crystal; space group; system; theory; remark; result
hydroxylated hexagonal La2O3(0001) surface at a coverage of 10.0 OH nm⁻²; -; "surface O atom (bonded to 2 H and 2 La; donating an H bond to F, donating an H bond to O; 0.1 Å above the adsorbate-free surface's top heavy atom) beside reacted HF (split into F (on La) and H (on O)), coverage 0.83 per nm²"; PBEsol ΔSCF on r²SCAN+rVV10 geometries; "its lab check passed, but had no case like this; one of several forms of this termination; the surface is metastable, as it has a lower form; the substrate's O line converged slowly; other products may be lower; a little less sure, as it converged slowly"; O 1s CLS relative to the substrate component 3.84 eV
amorphous In-Ga-Zn oxide (In:Ga:Zn = 3:2:1); -; "O atom (of a hydroxyl; neighbours Ga at 1.86 Å (which has 4 O), In at 2.19 Å (6 O); H at 0.995 Å; 1.0 Å from the defect) at interstitial H (charge +1; as a hydroxyl; nearest metals Ga at 2.5 Å, In at 2.7 Å, Zn at 2.8 Å, Ga at 3.1 Å and In at 3.1 Å)"; r²SCAN ΔSCF; "a learned potential made the glass; includes a lasting rearrangement of the glass; without the cell's charged background, about 0.2 eV higher per unit of positive charge"; XPS chemical shift ΔEb of the O 1s level relative to its mean in the defect-free film 2.08 eV
a-SiO2/a-InGaZnO4 stack; -; "O atom (bonded to 2 Ga at 1.81 to 1.82 Å with an angle of 151°; 1.9 Å from the defect's centre; 3.9 Å into the amorphous InGaZnO4 from the interface) at a Ga vacancy with added 2 H (charge -1; 2.4 Å into the amorphous InGaZnO4 from the interface) in a stack"; PBEsol ΔSCF on HSE06 geometries; "atoms' shifts narrowly missed their lab check; one small model of the interface; includes a wider rearrangement of the stack; atoms move off their sites"; "O 1s core-electron binding energy shift (ΔCEBE), zeroed at the interior average of the amorphous InGaZnO4 film without the defect -0.15 eV; initial-state contribution to the O 1s core-level shift relative to the mean line position inside defect-free amorphous InGaZnO4 -0.52 eV; O 1s CLS, screening part (ref. mean line inside defect-free a-InGaZnO4) 0.37 eV"
a-Al2O3/a-InGa3Zn2O8 stack; -; "O atom (bonded to 3 Al at 1.75 to 1.97 Å; 5.6 Å into the amorphous Al2O3 from the interface) in a stack"; r²SCAN ΔSCF on HSE06 geometries; "atoms' shifts narrowly missed their lab check; one small model of the interface"; oxygen 1s binding energy minus its average over the interior of the amorphous Al2O3 layer 0.01 eV
amorphous Ga-Zn-O with Ga:Zn = 1:5; -; "O atom (neighbours Ga at 1.82 Å (which has 4 O), Zn at 1.93 Å (4 O), Zn at 1.96 Å (3 O); 2.5 Å from the defect) at an O vacancy (charge 0; the missing O was bonded to 1 Ga and 3 Zn; nearest metals Zn at 1.5 Å, Zn at 1.6 Å, Zn at 1.6 Å, Ga at 2.6 Å and Zn at 3.2 Å)"; LAK ΔSCF on r²SCAN geometries; "not checked against measurements; a learned potential made the glass"; XPS chemical shift ΔEb of the O 1s level relative to its mean in the defect-free film -0.73 eV
amorphous In-Zn oxide (In:Zn = 1:5); -; "O atom (neighbours Zn at 1.89 Å (which has 4 O), Zn at 1.95 Å (4 O), Zn at 1.97 Å (4 O), Zn at 2.07 Å (4 O); 3.86 Å from the defect) at an O vacancy (charge 0; the missing O was bonded to 2 In and 2 Zn; nearest metals In at 1.5 Å, Zn at 2.0 Å, In at 2.5 Å, Zn at 2.5 Å and Zn at 3.3 Å)"; LAK ΔSCF on r²SCAN geometries; "not checked against measurements; a learned potential made the glass; includes a lasting rearrangement of the glass"; XPS chemical shift ΔEb of the O 1s level relative to its mean in the defect-free film -0.05 eV
Si(100)-(2×1), with one H on each dimer atom; -; "O atom (in C5H6F3O2; bonded to C, and to Si of the surface; accepting an H bond from O) of reacted trifluoroacetylacetone (enol) (turned into C5H6F3O2 (with H from the slab, on Si)), coverage 0.85 per nm²"; PBEsol ΔSCF on r²SCAN+rVV10 geometries; "not checked against measurements; other products may be lower"; core-level O 1s binding-energy shift (relative to O bonded to C in gaseous Htfac) -1.22 eV
HfO2 capping SiO2 on Si(001) (model 2); -; "O atom (bonded to 2 Si at 1.63 to 1.64 Å with an angle of 151°; 2.0 Å from the defect's centre; 0.1 Å into the Si from the Si/SiO2 interface at the channel's lower face) at a Si dangling bond (backed by two Si and one O) with added F (charge 0; at the Si/SiO2 interface at the channel's lower face) in a stack"; r²SCAN ΔSCF on HSE06 geometries; "atoms' shifts narrowly missed their lab check; one small model of the interface"; defect-induced shift in the O 1s binding energy of the same atom 0.16 eV
amorphous In-Ga-O with In:Ga = 2:1; -; O atom (neighbours Ga at 1.86 Å (which has 4 O), Ga at 1.89 Å (6 O), In at 2.17 Å (6 O)), defect-free, quenched sample 8; HSE06 ΔSCF on r²SCAN geometries; "not checked against measurements; a learned potential made the glass"; XPS chemical shift ΔEb of the O 1s level relative to its mean in the defect-free film 0.24 eV
amorphous Ga-Zn-O with Ga:Zn = 1:1; -; "O atom (neighbours Ga at 1.83 Å (which has 4 O), Ga at 1.87 Å (4 O), Ga at 2.18 Å (6 O); 2.01 Å from the defect) at an O vacancy (charge +2; the missing O was bonded to 2 Ga and 1 Zn; nearest metals Zn at 1.6 Å, Ga at 2.2 Å, Ga at 2.6 Å, Zn at 3.2 Å and Ga at 3.3 Å)"; HSE06 ΔSCF on r²SCAN geometries; "not checked against measurements; a learned potential made the glass; includes a lasting rearrangement of the glass; without the cell's charged background, about 0.2 eV higher per unit of positive charge"; XPS chemical shift ΔEb of the O 1s level relative to its mean in the defect-free film 0.40 eV
rutile TiO2; P42/mnm; Al on Ti's site next to interstitial H, charge 0, atom: O with 2 Ti at 1.89 to 1.96 Å and 1 Al at 1.91 Å, 1.9 Å from the defect; r²SCAN ΔSCF; such values missed their lab check; "O 1s core-level shift relative to the perfect crystal 0.00 eV; initial-state component of the oxygen 1s XPS chemical shift, referenced to the defect-free host -0.23 eV; final-state relaxation contribution to the O 1s BE shift from the perfect-lattice value 0.23 eV"
a-Al2O3/a-InGaZn4O7 stack; -; "O atom (bonded to 3 Al at 1.77 to 1.85 Å; 1.6 Å into the amorphous Al2O3 from the interface) in a stack"; PBEsol ΔSCF on HSE06 geometries; "atoms' shifts narrowly missed their lab check; one small model of the interface"; "oxygen 1s binding energy minus its average over the interior of the amorphous Al2O3 layer -0.33 eV; O 1s XPS shift (initial-state part, referenced to the average peak position inside the amorphous Al2O3 film) -0.36 eV; final-state term of ΔEB(O 1s) relative to the mean line inside the a-Al2O3 0.03 eV"